DFT results

Compound & Symmetry & Case & Method & Remark & Result \\
\hline
TiMnO4 & P2/c & - & r²SCAN & not the ground state & calculated maximum gap around the Fermi energy 1.230 eV; calculated occupied-unoccupied gap 1.230 eV \\
GeSbSe & C2/m & - & HSE06+D3 & - & unit cell dimension a 11.69 Å; b 4.135 Å; lattice parameter c 7.079 Å; crystallographic density Dx 5.312 g/cm³; mean NN distance 2.480 Å; angle β between the conventional lattice vectors a and c 91.71 degrees \\
Sc3O & P63/mcm & neutral Sc self-interstitial (Sc_i), 24-atom supercell & r²SCAN & doubtful: the result may have an error that comes from the set-up or the analysis & maximum atomic displacement in the host lattice 1.837 Å \\
(110) MgZrRuRh surface & F-43m & film 8.9 angstroms in thickness & PBEsol & - & DOS within ~0.2 eV of EF 0.747 states/eV per atom \\